Computed values

When In8As3Sb5 [R3m] is calculated with r2SCAN meta-GGA, the energy of formation is -0.28 eV per atom. We ran MACE-MPA-0 (machine-learned potential) on BeCdSnO4 [P-42c] and found that its energy of formation is -1.79 eV per atom. We ran DFT (PBEsol) on Hf3 Pt1 Sb2 Zr3 [P-62m] and found that its energy of formation is -0.76 eV per atom. When Br6 Cs1 K1 U1 [F-43m] is calculated with HSE06 hybrid DFT (remark: doubtful: it includes the strain energy of another functional's geometry), the energy of formation is -1.81 eV per atom. We ran RPA@r2SCAN on Ti2CoRuSi2 [R3m] and found that its energy of formation is -0.26 eV per atom. When Al1 As4 In6 Sb3 [R3m] is calculated with MACE-MPA-0 (machine-learned potential), the energy of formation is -0.03 eV per atom. When Co2 Ni1 Pd1 Pt2 [P4mm] is calculated with DFT (PBEsol), the energy of formation is -0.04 eV per atom. When Nb1 Pt2 S1 Se5 [Cm] is calculated with HSE06+D3(BJ) (remark: doubtful: it includes the strain energy of another functional's geometry), the energy of formation is -0.55 eV per atom. When Cu3 In2 [Fddd] is calculated with DFT (PBEsol), the energy of formation is 0.17 eV per atom. When Ag1 Nb1 O6 W1 [P-42_1m] is calculated with DFT (PBEsol), the energy of formation is -2.04 eV per atom. We ran DFT (PBEsol) on half-Heusler TiPdGe and found that its energy of formation is -0.67 eV per atom. When Ag2 Ga3 Sr1 [P6/mmm] is calculated with HSE06 hybrid DFT (remark: doubtful: it includes the strain energy of another functional's geometry), the energy of formation is -0.29 eV per atom.